Within B3LYP-D4/C-PCM, the 2nd TS of Ge-O scission in GeO wet etching (etchant H₃PO₄, water solvent, cluster model Ge(OH)-OGeOH) (3 further explicit waters, etchant at 1 mol/L, associative path; at this point: H transfer) is found to have a Ge(central)–O(leaving) bond length of 1.946 Å and an abs(ν_imag) of 758 cm^-1.
the gas-phase proton-transfer reaction GeCl₄ + CH₃C(O)OH → GeCl₃OC(CH₃)(O) + HCl was studied in ωB97X-D3(BJ), where its r_Ge–O (new bond in product 1) equals 1.79 Å, its Ge–O Mayer bond order in the first product (new bond) equals 1.04, its net atomic charge of Ge in the first product by Hirshfeld partitioning equals 0.48 e, its new H–Cl bond length in the second product equals 1.28 Å and its Mayer bond order between the newly bonded H and Cl atoms in the second product equals 0.99.
the second transition state in the aqueous cleavage of the Ge-O bond of Ge(OH)F2-OSiH3 (a cluster model of SiGe's oxide) by HF with H3O⁺ (3 further explicit waters, etchant at 1 mol/L, its parts already together, associative path; at this point: Ge-O forms and H transfer) was studied in B3LYP-D4/C-PCM, where its Ge(central)–O(leaving) bond length equals 1.856 Å, its abs(ν_imag) equals 81 cm^-1, its length of the forming Ge–O bond equals 2.852 Å and its entering group–reaction centre–leaving group angle equals 88 deg.
the fourth transition state in the aqueous cleavage of the Ge-O bond of Ge(OH)F2-OSiH3 (a cluster model of SiGe's oxide) by water (3 further explicit waters, in pure water, associative path; at this point: H transfer) was studied in B3LYP-D4/C-PCM, where its Ge(central)–O(leaving) bond length equals 1.938 Å and its abs(ν_imag) equals 567 cm^-1.
Within B3LYP-D4/C-PCM, the fourth intermediate in the aqueous cleavage of the Ge-O bond of Ge(OH)F2-OSiH3 (a cluster model of SiGe's oxide) by H3PO4 (3 further explicit waters, etchant at 1 mol/L, associative path; at this point: adduct) is found to have a Ge(central)–O(leaving) bond length of 2.075 Å.